DFT results

1. Nb3WNi4Si4 in Pm: DFT-PBEsol N(E) within ~0.4 eV of E_F 0.566 states/eV per atom
2. Ti2NbMoAl12 in Pmmm, -1.5% biaxial strain in the (100) plane: DFT-PBE N(E) within ~0.4 eV of E_F 0.305 states/eV per atom
3. HfW2VO8 in P-4m2: DFT-r2SCAN N(E) within ~0.4 eV of E_F 0.343 states/eV per atom, DOS spin polarization near E_F 9.97 %, maximum local spin moment 1.868 μB
4. Cu6SbAsS8 in Pm, +1.2% biaxial strain in the (100) plane: DFT-PBE N(E) within ~0.4 eV of E_F 0.333 states/eV per atom, E_strain 2.198 meV/atom, average in-plane stress (tensile positive) 1.591 GPa
5. AlGaNSb in Pc: PBEsol+D3(BJ)+SOC N(E) within ~0.4 eV of E_F 0.129 states/eV per atom
6. CaMg4Hf in P-6m2: DFT-PBE N(E) within ~0.4 eV of E_F 0.962 states/eV per atom
7. InB5N6 in P-6m2: DFT (LDA) (remark: doubtful) N(E) within ~0.4 eV of E_F 0.088 states/eV per atom
8. W3VS5Se3 in P3m1, +3% biaxial strain in the (0001) plane, other dimensions held: rev-vdW-DF2 N(E) within ~0.4 eV of E_F 0.185 states/eV per atom, DOS spin polarization near E_F -22.59 %, maximum local spin moment 0.757 μB, E_strain 24.91 meV/atom, average in-plane stress (tensile positive) 6.798 GPa
9. WSiC2 in P3m1, -0.75% biaxial strain in the (0001) plane: DFT-PBEsol N(E) within ~0.4 eV of E_F 0.335 states/eV per atom, E_strain 1.963 meV/atom, average in-plane stress (tensile positive) -3.568 GPa
10. AlBP2 in P-6m2: DFT (LDA) N(E) within ~0.4 eV of E_F 0.316 states/eV per atom
11. TaW2Mo in C2/m, C2/m order with 67% unlike pairs: r2SCAN+rVV10 (remark: doubtful) N(E) within ~0.4 eV of E_F 0.407 states/eV per atom
12. PtHgIn in P3m1, P3m1 order with 33% unlike pairs: optB88-vdW N(E) within ~0.4 eV of E_F 0.403 states/eV per atom, E − E(P3m1 order, 67% unlike pairs) -9.158 meV/atom